Simulation summary

* freestanding (011)-oriented HfO2 thin film 8 cation layers thick, cut from the ferroelectric orthorhombic Pca2_1 phase, polar axis along c, each face with 1 extra O in peroxide form per 37 Å² surface cell: PBEsol on r2SCAN+rVV10 geometries (remark: not checked against measurements; includes the effect of the field from its faces' net charge; it may have no barrier to the lower form; rough, as the bare film leaves this phase; only metastable) E_ads per O bound as peroxide (vs. bare film + O2, negative if favorable) 0.896 eV